First-principles data

Formula & System & Theory & Shortest adsorbate-surface W(ads)···H(surf) contact (non-bonded) [Å] & Largest change in W–F bond distance upon adsorption [Å] \\
\hline
WF6 adsorbed on AlN(10-10), with one F on each top Al and one H on each top N & coverage 1.08 per nm², intact & r2SCAN+rVV10 & 3.29 & 0.020 \\